HSE run on Mg5Y (R32), (10-10) surface, 4.8 Å film finished: computed band gap = 0.00 eV
DFT-LDA run on PtSn4S10 (C2/m), free-standing 2D crystal, 1 monolayer finished: computed smallest direct gap = 1.425 eV
HSE run on Mo5Ta2(0001) (R-3m), slab thickness = 6.4 Å finished: computed band gap = 0.00 eV
r²SCAN run on CoVGe (F-43m), neutral Ge(V), simulation box of 24 atoms finished: mean outward shift of the defect site's first shell of neighbours = 0.027 Å, largest shift of a host atom = 0.027 Å
HSE run on Bi4Mg2SrBa(100) (I4mm), slab thickness = 4.6 Å finished: computed band gap = 0.76 eV
BLYP run on VTaGe (P4/nmm) finished: computed band gap = 0.00 eV
evGW0@r²SCAN run on La6SeSO6 (R3) finished: computed band gap = 1.43 eV
DFT-LDA run on Ir3Na3Cs6O2Cl16 (P1), dopants close together finished: net spin moment of the cell = 2 μB, largest spin moment on one atom = 0.876 μB